B2GP-PLYP-D3(BJ)//ωB97X-D3(BJ) gives the gas-phase electron–SiHF₂Br collision process yielding the SiHF₂⁺ fragment ion, a neutral Br atom and 2 free electrons (remark: not checked against measurements) a 0 K thermochemical threshold energy of 12.52 eV.
CCSD(T)//ωB97X-D3(BJ) predicts that dissociative electron attachment to gas-phase Te(CF₃)Cl forming CF₃⁻ and TeCl (remark: not checked against measurements) has a 0 K thermochemical threshold energy of 0.31 eV.
ωB97M-V//ωB97X-D3(BJ) predicts that the gas-phase dissociative ionization e⁻ + ScCl2(NEtMe) → ScCl(NEtMe)⁺ + Cl + 2 e⁻ (remark: not checked against measurements) has a 0 K thermochemical threshold energy of 11.08 eV.
CCSD(T)//ωB97X-D3(BJ) gives the gas-phase dissociative electron attachment e⁻ + Ru(CNMe) → Ru + CNMe⁻ (as loosely held pieces) (CNMe: methyl isocyanide) (remark: not checked against measurements; some of this molecule's thresholds have a large triples correction; an atom's spin-orbit lowering may be too small) a 0 K thermochemical threshold energy of 1.92 eV.